Simulation summary

With PET-OMat-S (machine-learned potential), we obtain for GaAl5AsP5 [Cm, No. 8] a Hill-averaged shear modulus G_H of 27.75 GPa, an E_VRH of 74.61 GPa, a frequency of the highest optical mode at Γ in the computed cell of 364.5 cm⁻¹ and a mixing energy relative to GaAl5As6 and GaAl5P6 in the C2/m structure of 5.647 meV/atom. With GGA-PBE, we obtain for NiAsSe [P213, No. 198] a density of states within about 0.4 eV of the Fermi energy of 0.499 states/eV per atom.